According to PBEsol, HfV3CN2 [Imm2] (remark: without LO-TO splitting) has a top zone-centre optical mode of 794 1/cm.
At the LDA level, ZnSiSe3 [R-3] (remark: doubtful: it relaxed to a cell whose proportions differ from the given one's by over 8%) shows a stiffness matrix element C33 of 61.33 GPa, a stiffness matrix element C44 of 10.50 GPa and a νH of 0.327.
According to AM05, cubic Li₄HF₃ [Pm-3m] has a static relative permittivity of 9.9.
According to r²SCAN+SOC, triclinic LuMoO₄Br [P-1] (+1.6% uniaxial strain along [001]) has a calculated minimum direct band gap of 2.709 eV.
At the MACE-MPA-0 (machine-learned potential) level, hexagonal LaPd₂Ga [P6₃/mmc] shows a stiffness matrix element C44 of 28.64 GPa, a νH of 0.316, a longitudinal sound velocity vl (polycrystalline) of 3.694 km/s, a vt (polycrystal) of 1.915 km/s and a ΘD (elastic) of 231.0 K.
According to r²SCAN+D3(BJ), pyrite-type GeN₂ has a calculated Eg of 3.07 eV.
According to PET-MAD-S 1.6 (machine-learned potential), orthorhombic ordered HgS₀.₂₅Te₀.₇₅ [Pmm2] has a volume of 33.0 Å3/atom.
At the MACE-MPA-0 (machine-learned potential) level, rhombohedral Ca₂PdAl₃ [R-3m] shows a lowest optical-branch frequency at the BZ center (negative for an imaginary mode) of 101.1 1/cm.
According to r²SCAN+SOC, InGaNBi [Pmn21] has a volume of 22.3 Å3/atom.
According to r²SCAN+SOC, ZrAuGa [P-6m2] has an E_f of -0.72 eV/atom.
According to PBEsol, monoclinic ZrTa₅ [P2/m] has an a of 4.707 angstrom, a cell length b of 3.301 angstrom, a unit cell dimension c of 7.444 angstrom, a D_calc of 15.07 g/cm³, an average nearest-neighbor distance of 2.826 angstrom and a mean Zr–neighbor distance (8 nearest neighbors) of 2.916 angstrom.
At the HSE06 level, cubic Re₆AlGe [Pm-3] shows a calculated Eg of 0.00 eV.
According to PBEsol, Zr3N [P6322] (remark: without LO-TO splitting) has a top zone-centre optical mode of 511 1/cm.
At the HSE06 level, hexagonal Sc₃CoAl₃Ge₂ [P-62m] shows a volume of 16.7 Å3/atom.
At the M11-L level, hexagonal LiCaAs [P-6m2] shows a calculated minimum direct band gap of 1.928 eV.
At the SG4 level, orthorhombic CsRb₂NaF₄ [Imm2] (remark: doubtful: it includes the strain energy of another functional's geometry) shows an E_f of -2.51 eV/atom.
At the TASK level, ScAsS3 [R3c] shows a calculated minimum direct band gap of 2.390 eV.
At the r²SCAN+D3(BJ)-ATM level, tetragonal Ca₃Ga₂O₆ [I4/mmm] (at 6 GPa) (remark: without LO-TO splitting) shows a top zone-centre optical mode of 739 1/cm.
At the r²SCAN+D4 level, monoclinic C₂BiO₃ [C2/m] shows a calculated Eg of 2.58 eV.
According to HSE06, Au2ZnSiS4 [Pmn21] (-1.2% biaxial strain in the (001) plane) has an a of 7.358 angstrom, a cell length b of 7.218 angstrom, a unit cell dimension c of 6.473 angstrom, a D_calc of 5.947 g/cm³, an average nearest-neighbor distance of 2.217 angstrom and a d_min(S–first shell) of 2.126 angstrom.
At the MS0 level, orthorhombic Pb₂HfTiO₆ [Imm2] shows a calculated Eg of 1.84 eV.
At the r2SCAN level, monoclinic Y₆C₃Se₂S [C2/m] (+0.5% biaxial strain in the (001) plane) shows an a of 6.536 angstrom, a cell length b of 11.32 angstrom, a unit cell dimension c of 6.834 angstrom, a D_calc of 5.263 g/cm³, an average nearest-neighbor distance of 2.626 angstrom and a d_min(Se–first shell) of 2.903 angstrom.
According to PET-MAD-S 1.6 (machine-learned potential), orthorhombic B₄PAs₂Sb [Pmm2] has a lowest optical-branch frequency at the BZ center (negative for an imaginary mode) of 136.8 1/cm, an average κL at room temperature of 163.3 W/m·K and a Tr(κL)/3 at room temperature with zero isotopic mass variance of 180.8 W/m·K.
At the LDA level, tetragonal Hf₂LiIn [P4/mmm] shows a volume of 18.4 Å3/atom.